At the DFT (r2SCAN) level, rhombohedral Mg$_2$Hg$_2$STe$_3$ (R3m) shows a formation energy of -0.64 eV per atom.
At the DFT-PBEsol level, RhNiCu6 (P4/mmm) shows a formation energy of 0.04 eV per atom.
According to r2SCAN+D3(BJ)-ATM, tetragonal KNaCdSnS$_4$ (I-4) has a formation energy of -1.07 eV per atom.
According to hybrid DFT (HSE06), RhNiCuSn (F-43m) has a formation energy of -0.33 eV per atom.
According to MACE-MPA-0 (machine-learned potential), monoclinic NaLiCdO$_2$ (C2/m) has a formation energy of -1.46 eV per atom.
According to MS1, orthorhombic Mo$_2$GeSi$_3$ (Amm2) has a formation energy of -0.30 eV per atom.
According to hybrid DFT (HSE06), orthorhombic Ag$_2$NaLiZn$_2$Se$_4$ (C222) has a formation energy of -0.65 eV per atom.
According to SCAN+rVV10, rhombohedral Na$_2$SnGeBr$_6$ (R3) (remark: doubtful: it includes the strain energy of another functional's geometry) has a formation energy of -1.27 eV per atom.
At the optB86b-vdW level, Ga3AlAs4 (P3m1) shows a formation energy of -0.34 eV per atom.
At the r2SCAN+D3(BJ) level, Cs2AuI (P4/mmm) shows a formation energy of -1.14 eV per atom.
According to PET-OMat-S (machine-learned potential), NbVPt₈ (Cmmm) has a formation energy of -0.34 eV per atom.
According to hybrid DFT (HSE06), monoclinic Ga$_4$AlBN$_2$As$_4$ (Cm) has a formation energy of -0.11 eV per atom.
According to DFT (r2SCAN), tetragonal CdIn$_2$SnAs$_4$ (I-42m) has a formation energy of -0.30 eV per atom.
According to rVV10, monoclinic Zr$_2$SnPtSe$_4$Te$_4$ (Cm) has a formation energy of -0.63 eV per atom.
According to DFT-PBEsol, orthorhombic Y$_2$InTaO$_7$ (Ama2) has a formation energy of -2.99 eV per atom.
At the DFT-PBEsol level, orthorhombic VMoSi$_2$ (Pmm2) shows a formation energy of -0.35 eV per atom.